Calculated properties

* GaAs, Pt interstitial (Pt_{i}), neutral charge state: PBEsol (remark: rough, as an atom is too loosely held to be harmonic) minimum principal value of the onsite force-constant tensor Φii of the platinum atom 1.5 eV/Å², on-site force constant of Pt along the intermediate principal axis 7.0 eV/Å², maximum principal value of the onsite force-constant tensor Φii of the platinum atom 7.0 eV/Å²